Calculated properties

C diffusion along the coincidence interface of Mo(110) with N-terminated wurtzite AlN(000-1), commensurate 6:5 interface supercell, rotated 19.5°, AlN strained 1.4%/-0.6%
functional: DFT (PBEsol)
remark: the same calculation in r2SCAN missed its lab check; an idealized interface; some host atoms leave their sites in the lowest form
energy of the C interstitial relative to the lowest-energy C configuration there: 0.02 eV